| Formula | Symmetry | System | Theory | Calculated band gap [eV] | lab value |
|---|---|---|---|---|---|
| α-gallium oxide(0001) | R$\bar{3}$c, rhombohedral | film 6.7 angstroms in thickness | HSE06@PBE | 4.93 | bulk Ga2O3 (α, corundum, R-3c): band gap 5.1 eV |
| cristobalite-type germanium dioxide | P4$_{1}$2$_{1}$2, tetragonal | - | PBEsol | 3.38 | GeO2 (rutile, P42/mnm): optical gap 5.35 eV (direct-allowed transition) |
| VMo$_{3}$(010) | Cmmm, orthorhombic | film 4.4 angstroms in thickness | PBEsol | 0.00 | - |
| ordered GaSe$_{0.625}$S$_{0.375}$ | Cm, monoclinic | - | HSE06@PBE | 1.79 | - |
| rutile hafnium oxide(001) | P4$_{2}$/mnm, tetragonal | film 9.7 angstroms in thickness | HSE06@PBE | 5.50 | bulk HfO2 (monoclinic, P21/c): band gap 5.7 eV |
| PbF$_{2}$ (lead fluoride) | P4$_{1}$2$_{1}$2, tetragonal | - | LDA | 4.09 | PbF2 (phase not stated): band gap 5.8 eV (300 K) |
| WVO$_{4}$(010) | Cmmm, orthorhombic | film 6.7 angstroms in thickness | PBE | 0.00 | - |
| Al$_{2}$GaB$_{3}$N$_{3}$P$_{3}$(10$\bar{1}$0) | P31m, trigonal | film 14.3 angstroms in thickness | r2SCAN | 1.64 | - |
| Ru$_{2}$Co$_{3}$Si$_{5}$(110) | P4/mmm, tetragonal | film 6.1 angstroms in thickness | PBEsol | 0.00 | - |
| zinc-blende boron nitride(110) | - | film 9.0 angstroms in thickness | HSE06@PBE | 3.79 | bulk BN (zincblende, F-43m): band gap 6.3 eV (single crystal, indirect, band edge emission) |
| TiPdGe | P-62m | - | PBEsol | 0.00 | - |
| MgSiO3 | C2/m | - | PBE+D3(BJ) | 4.68 | MgSiO3 (enstatite, Pbca): band gap 8.8 eV (300 K, normal-incidence specular reflectance) |
| rock-salt barium oxide(110) | Fm$\bar{3}$m, cubic | film 11.9 angstroms in thickness | PBE+D4 | 1.62 | bulk BaO (Fm-3m): band gap 3.9 eV |
| Al$_{3}$B$_{5}$N$_{8}$ | Cm, monoclinic | - | HSE06 | 4.67 | - |
| NaC (sodium carbide) | I4$_{1}$/acd, tetragonal | (110) surface, film 11.9 angstroms in thickness | HSE06@PBE | 4.42 | - |
| Zn$_{2}$TiSnO$_{6}$ | R3, rhombohedral | - | PBEsol | 2.65 | - |